DFT results

BaSrHfTiO6 (F-43m) by WC (remark: doubtful: it includes the strain energy of another functional's geometry) => energy of mixing from BaSrTi2O6 and BaSrHf2O6 in the R3m structure 1.671 meV/atom